Calculated properties

sodium tin oxide Na<sub>4</sub>SnO<sub>3</sub> (No. 9)
functional: r2SCAN
crystallographic density D<sub>x</sub>: 3.25 g/cm^3
formation energy ΔE<sub>cp</sub> relative to the most competing phases: -35 meV/atom
cohesive energy of the solid: 3.55 eV/atom

intermetallic K<sub>2</sub>Ga<sub>3</sub> (No. 139)
functional: r2SCAN+rVV10
compression modulus: 28 GPa

aluminum vanadium oxide Al<sub>4</sub>V<sub>2</sub>O<sub>9</sub> (No. 165)
functional: HSE06 with independent particles
ion-clamped IPA dielectric constant computed on HSE06 bands: 3.49
optical absorption coefficient at 193 nm (HSE06 bands): 11.83 per μm

tantalum niobium carbide Ta<sub>3</sub>NbC (No. 12)
functional: r2SCAN, from the optical spectrum
Drude plasma energy ħω_p: 5.15 eV

MnPt8 (I4/mmm)
functional: r2SCAN
shear elastic modulus: 84 GPa
Young's modulus: 227 GPa

neodymium gallium carbide NdGaC (No. 12)
functional: r2SCAN with the coupling to phonons
r2SCAN Sommerfeld coefficient: 1.30 mJ/(mol K²)

platinum germanide Pt<sub>5</sub>Ge (No. 12)
functional: r2SCAN
formation energy: -0.20 eV/atom

cobalt germanide Co<sub>2</sub>Ge (No. 62)
functional: r2SCAN
shear elastic modulus: 86 GPa
Young's modulus: 226 GPa

(211) CdPo surface (No. 216)
functional: r2SCAN+rVV10
surface energy γ: 0.41 J m⁻²

Ba<sub>3</sub>SiO<sub>5</sub> (No. 140)
functional: Boltzmann equation in r2SCAN
relative coherence contribution to the lattice thermal conductivity at room temperature (BTE, r2SCAN): 29.00 %
κ<sub>L</sub> anisotropy (max/min) at room temperature from the r²SCAN phonon BTE: 1.08
lowest principal lattice thermal conductivity at room temperature from the phonon Boltzmann equation with r2SCAN force constants: 1.30 W/m-K
⟨Γ/ω⟩ (phonon BTE, r2SCAN, 300 K): 6.11 %
κ<sub>l</sub>,avg at room temperature (r²SCAN): 1.37 W/m-K

CaAlGeH (P63mc)
functional: r2SCAN
crystallographic density D<sub>x</sub>: 3.13 g/cm^3
formation energy ΔE<sub>cp</sub> relative to the most competing phases: -13 meV/atom
cohesive energy of the solid: 3.54 eV/atom

titanium germanide Ti<sub>2</sub>Ge<sub>3</sub> (No. 64), (101) face
functional: r2SCAN
electron work function: 4.45 eV

intermetallic ScHf<sub>5</sub> (No. 189)
functional: the Boltzmann equation for a metal (on r2SCAN's electron-phonon coupling, with PBEsol's spin-orbit correction)
r2SCAN electron mean free path at room temperature, including any spin-orbit correction: 5.2 nm
phonon-limited electrical resistivity at room temperature (r2SCAN, including any spin-orbit correction): 39.19 μΩ cm
r2SCAN square-wire resistivity ρ (w = 8 nm, T = 300 K, any SOC correction included): 56.2 μΩ cm
r2SCAN Drude scattering time τ of electrons at room temperature, including any SOC correction: 11.7 fs
r2SCAN electrical resistivity anisotropy ratio (max/min, including any SOC correction): 1.14
r2SCAN electron-phonon resistivity at room temperature in the lowest-resistivity direction, including any SOC correction: 37.54 μΩ cm

thallium chloride TlCl<sub>2</sub> (No. 88), (114) face
functional: r2SCAN
surface energy γ: 0.12 J m⁻²

AuPd2Te6 (P-31m, no. 162)
functional: rev-vdW-DF2
formation energy: -0.25 eV/atom

cesium zinc gold selenide CsZnAuSe<sub>2</sub> (No. 67), temperature: 900, carriers: electrons, doping: 19
functional: r2SCAN
best-to-worst-axis S²σ ratio at 900 K from AMSET, at the electron concentration that maximizes the best-axis S²σ: 2.5
peak dimensionless figure of merit for electron carriers at 900 K with an assumed phonon thermal conductivity κ<sub>ph</sub>: 0.62
electron deformation potential: 2.6 eV
ion-clamped dielectric constant passed to AMSET: 5.3
static dielectric constant used in AMSET: 9.6
effective polar optical phonon energy: 12 meV